alpha-chromium / DFT-LDA (remark: doubtful) / density of states within about 0.4 eV of the Fermi energy 0.782 states/eV per atom / Drude plasma energy ħω_p averaged over directions 7.139 eV / orientationally averaged ρλ figure of merit 5.854 10⁻¹⁶ Ω m²
SrCuP [P6_3/mmc], selenium incorporated on the phosphorus sublattice (Se(P)), sublattice concentration 1/8 / DFT (PBE) (remark: doubtful) / density of states within about 0.4 eV of the Fermi energy 0.221 states/eV per atom
TiPtSSe3 [P3m1], neutral selenium monovacancy (V(Se)) (site 3 of 3), 24-atom host supercell / PBE+D3(BJ) / density of states within about 0.4 eV of the Fermi energy 0.386 states/eV per atom
Si2CGe [P3m1] / GFN1-xTB (tight binding) / density of states within about 0.4 eV of the Fermi energy 0.089 states/eV per atom
α-NaFeO2 [R-3m], As substituting for O, 1 in 14 / DFT (PBE) (remark: not the ground state) / density of states within about 0.4 eV of the Fermi energy 0.387 states/eV per atom / spin polarisation in the vicinity of the Fermi level -45.02 % / net magnetic moment of the simulation cell (spin only) 29.99 Bohr magnetons / maximum local spin moment 3.730 Bohr magnetons
Ti4InAlN2 [P-6m2], neutral aluminum self-interstitial (Al(i)), 32-atom host supercell / DFT (PBE) / density of states within about 0.4 eV of the Fermi energy 0.515 states/eV per atom
AlIn3 [I4/mmm] / DFT (PBE) / density of states within about 0.4 eV of the Fermi energy 0.441 states/eV per atom
alpha-ThSi2-type LaSi2 [I41/amd], Ga substituting for Si, 1 in 20 / DFT (PBEsol) / density of states within about 0.4 eV of the Fermi energy 0.494 states/eV per atom
WGeSi [C2/m], indium incorporated on the germanium sublattice (In(Ge)), sublattice concentration 1/12 / DFT (PBE) / density of states within about 0.4 eV of the Fermi energy 0.221 states/eV per atom
NbWS2Se2 [P-6m2], neutral sulfur self-interstitial (S(i)), 24-atom host supercell / optB88-vdW (remark: doubtful: the cells may differ in a second way, such as a distortion that only some of them made, so their differences needn't come from the stated change) / density of states within about 0.4 eV of the Fermi energy 0.171 states/eV per atom
yttrium tetraboride [P4/mbm], neutral boron monovacancy (V(B)) (site 1 of 3), 40-atom host supercell / DFT (PBE) / density of states within about 0.4 eV of the Fermi energy 0.176 states/eV per atom
PtAgCu2 [Pmm2] / DFT-LDA / density of states within about 0.4 eV of the Fermi energy 0.414 states/eV per atom